(101) surface of α-cristobalite SiO2 with a single-silanol density of 4.9 nm⁻², C atom (in C6H20HfN3O3Zr; bonded to 3 H and N; one of 6 alike) of the adsorbed product of the step Zr-O-H* + Hf(NMe2)4 → Zr-O-Hf(NMe2)3* + HNMe2 (earlier: ZrCl4 binds at O-H and loses Cl as HCl, then H2O replaces the grafted group's Cl with OH, releasing HCl (three times)), surface coverage 0.61 nm⁻² by PBEsol ΔSCF on r2SCAN+rVV10 geometries (remark: not checked against measurements; the product may have lower forms) => core-level C 1s binding-energy shift relative to C bonded to 3 H and N in gaseous Hf(NMe2)4, a mean over 8 such atoms -0.19 eV
hydroxylated monoclinic HfO2(-111) slab carrying 2.3 terminal OH groups, 2.3 bridging OH groups and 2.3 H2O molecules per square nanometer of surface, C atom (in C9H17N2Zr; bonded to 3 H and N; one of 4 alike) of the adsorbed product of the step O-H* + ZrCp(NMe2)3 → O-Zr(C5H5)(NMe2)2* + HNMe2, surface coverage 0.76 nm⁻² by HSE06 ΔSCF on r2SCAN+rVV10 geometries (remark: not checked against measurements; the product may have lower forms) => carbon 1s binding energy minus that of carbon bonded to 3 hydrogen atoms and one nitrogen atom in gaseous ZrCp(NMe2)3 -0.75 eV